Crystal, Case, Theory, Remark, Result
AlH/RhAl(110) with mixed Al/Rh termination, -, rev-vdW-DF2, -, "d(Al_ads–Rh_surf), shortest 2.45 Å; nearest-neighbour distance from adsorbate Al to surface Al 2.90 Å; Al–H bond length in the adsorbate 1.59 Å"
Al(hfac)(CH3)2 adsorbed on Rh(211), hfac: hexafluoroacetylacetonate, rev-vdW-DF2, "some starts fell apart, so it may be short-lived", "d(Al_ads–Rh_surf), shortest 2.52 Å; d(C_ads–Rh_surf), shortest 2.14 Å; d(O_ads–Rh_surf), shortest 2.12 Å; length of the longest Al-C bond within the adsorbed species 2.34 Å; length of the longest O-C bond within the adsorbed species 1.41 Å; d_max(C-C) within the adsorbate 1.53 Å"